Calculated properties

We ran rVV10 on R-Nb2O5 and found that its avg. 1NN shell distance (Nb site) is 1.964 Å.